Simulation summary

With r²SCAN+rVV10, we obtain for the TiSi2-type TiGe2(001) surface a surface energy of 1.88 J/m².

Calculations on cesium indium aluminum fluoride (Cs2InAlF6) (Fm-3m) with r2SCAN yield an average surface energy of the equilibrium crystal shape of 0.17 J/m², a flatness of the equilibrium crystal habit of 1, a degree of elongation of the equilibrium particle shape of 1 and a formation energy at a particle size of 5 nm of -3.131 eV per atom.

With r2SCAN, we obtain for CsLiMg3B8F32 (P-1) a shear modulus of 6 GPa and an E of 14 GPa.

With HSE06, we obtain for AlLaSrBaO5 (Pbcm) a computed smallest direct band-gap energy Eg,dir of 5.49 eV, a calculated density of 5.81 g/cm^3 and a formation energy ΔEcp relative to the most competing phases of -10 meV per atom.

With r2SCAN, we obtain for the (102) surface of Fe2Co (P4/mmm) a work function φ of 4.46 eV.

With PBEsol, we obtain for NaCl-type ThN a calculated density of 12.15 g/cm^3 and a D(EF) of 0.51 per eV per atom. Experiment gives it a density of 11.9 g/cm³.

With r2SCAN, we obtain for the (01-18) surface of Ti2Be2C3 (R-3m) a surface energy of 1.98 J/m².

With r2SCAN, we obtain for beryllium zirconium oxide (Be3Zr2O7) (P-421m) an incompressibility of 200 GPa.

With r2SCAN, we obtain for SrBe2N2 (I4/mcm) a calculated density of 3.74 g/cm^3, a formation energy ΔEcp relative to the most competing phases of -124 meV per atom and an atomisation energy per atom of 5.01 eV per atom.

With r²SCAN+rVV10, we obtain for ScNiBa3SiO4 (P4/nmm) a magnetic moment per atom of 0.00 μB/atom.

With r2SCAN, we obtain for calcium copper magnesium nitride (Ca7Cu8MgN8) (I-4m2) an E_f of -0.61 eV per atom.

With r2SCAN, we obtain for the (101) surface of tantalum nickel boride (TaNiB) (Pnma) (without spin polarization) a surface energy of 3.63 J/m².

With r2SCAN, we obtain for yttrium niobium carbide (YNbC2) (Pnma) a mean atomic volume of 14.0 Å³/atom.

With r2SCAN, we obtain for the (1-10) surface of Mn2Co11Pt7 (P-1) a surface energy of 2.02 J/m².

With r2SCAN, we obtain for Ca3O5C (I4/mcm) a magnetic moment per atom of 0.00 μB/atom.

With r2SCAN, we obtain for the Bi2Ca7TeI6(2-1-12) surface (P-31m) a surface energy of 0.26 J/m².

With HSE06, we obtain for Bi5Y3O8I8 (Cmm2) a computed electronic band gap of 3.11 eV.

Calculations on magnesium scandium oxide (Mg6Sc2O9) (P-31m) with r2SCAN yield an incompressibility of 152 GPa.

With HSE06, we obtain for calcium magnesium telluride (CaMg2Te3) (P63/mmc) a computed smallest direct band-gap energy Eg,dir of 2.84 eV.

With optB86b-vdW, we obtain for stibnite-type BiSbSe3 a mean atomic volume of 27.7 Å³/atom.

With r²SCAN+rVV10, we obtain for As4S3 (R3m) a calculated density of 3.63 g/cm^3, a formation energy ΔEcp relative to the most competing phases of 15 meV per atom and an atomisation energy per atom of 3.19 eV per atom. As measured, As4S3 (dimorphite, Pnma) has a density of 3.58 g/cm³.

With HSE06, we obtain for CuTaW3O12 (P-1) a mean atomic volume of 12.6 Å³/atom.

Calculations on lanthanum tantalum oxide (LaTa4O12) (Im-3m) with r2SCAN yield an incompressibility of 215 GPa.

Calculations on bismuth aluminum oxide (Bi2Al8O15) (C2/c) with r2SCAN yield an E_f of -2.88 eV per atom.

Calculations on the Cd2Zn4N3H6F9(201) surface (Pmn21) with r2SCAN (remark: perhaps lowered by a distortion) yield a surface energy of 0.42 J/m².

With r2SCAN, we obtain for the (010) surface of Ir2CuB (Cmcm) a surface energy of 1.94 J/m².

With r²SCAN+rVV10, we obtain for SrGaSbO (P63mc) an E_f of -1.65 eV per atom.

Calculations on FrSbS3 (P21) with HSE06 yield a computed smallest direct band-gap energy Eg,dir of 2.79 eV and a computed energy gap including spin-orbit interaction of 2.60 eV.

With r2SCAN, we obtain for Hf15CuSr16O45F3 (P1) a calculated density of 7.44 g/cm^3, a formation energy ΔEcp relative to the most competing phases of 36 meV per atom and an atomisation energy per atom of 6.82 eV per atom.

Calculations on Rh2Na4As4F (P4/mnc) with r²SCAN+rVV10 yield an E_f of -0.85 eV per atom.

With r²SCAN+rVV10, we obtain for ordered Cd0.75Zn0.25Se (P-43m) an E_f of -0.74 eV per atom.

With r2SCAN, we obtain for lutetium beryllium oxide (Lu2BeO4) (Pnma) an E_f of -3.54 eV per atom.